Simulation summary

| Formula | Space group | Case | Method | Remark | Result |
|---|---|---|---|---|---|
| Ca8As2S5 | I4/mmm | - | DFT-r2SCAN | - | formation energy -1.98 eV per atom |
| FeHf3Si3 | No. 63 | - | DFT-r2SCAN | - | volume 16.0 Å³ per atom |
| Co5Si | No. 123 | - | DFT-r2SCAN | - | largest atomic moment 2.03 μB; magnetisation 1.34 T; size of the spin polarisation at Fermi level 68 %; lead of parallel spins over the best other order 5 meV per magnetic atom |
| S39Si20 | No. 1 | - | r²SCAN+rVV10 | - | formation energy -0.70 eV per atom |
| CsScTe3Zn | No. 63 | - | DFT-r2SCAN | - | magnetic moment 0.00 μB per atom |
| Al5Ir6Zn | No. 123 | - | DFT-r2SCAN | - | formation energy -0.94 eV per atom |
| YTcN2 | Pnma | (103) surface | RPBE | on (103), next to Tc | barrier to splitting gaseous CH4 in RPBE 0.60 eV; transition-state energy for splitting CH4 in RPBE 0.60 eV; energy of CH4's fragments side by side in RPBE -0.17 eV |
| In3NaP2Te2 | No. 115 | face: (0 0 1) | r²SCAN, with faces that a learned potential relaxed and DFT didn't | - | formation energy of a 5 nm particle, from slabs that a learned potential relaxed and DFT didn't -0.408 eV per atom |
| (100) AuBi12O28Ta3 surface | No. 1 | - | DFT-r2SCAN | may be polar | surface energy 0.62 J/m² |
| uvarovite garnet Ca3Cr2O12Si3 | - | H at an interstitial site | r²SCAN+U | - | binding energy of one added H atom -1.84 eV; volume that one added H atom takes up 9.4 Å³; change of the cell's net moment with one H atom added 1 μB |
| MgRhP | Pnma | (101) surface | DFT-r2SCAN | - | work function 3.65 eV |
| Ca13Al14 | C2/m | - | DFT-r2SCAN | - | shear modulus 29 GPa; Young's modulus 71 GPa |